- sillimanite (Al2SiO5) [Pnma], F on O's site, site 4c at 0.0 0.25 0.52: HSE E(+1/−1) - E_VBM 5.28 eV, E_CBM - E(+1/−1) 1.79 eV